Computed values

monoclinic HfO₂, C_O–Zr_Hf pair, charge +1, spin 1/2, on the O site with 3 Hf at a mean 2.08 Å, about C1 symmetry, nucleus: O with 3 Hf at 2.04 to 2.10 Å, 2.75 Å from the atom with the most spin / r²SCAN on HSE06 geometries (remark: in a test radical the isotropic part was over 25% off the all-electron value) / isotropic ¹⁷O hyperfine coupling a -12.6 MHz / axial ¹⁷O hyperfine coupling b (A∥ = a + 2b) -4.72 MHz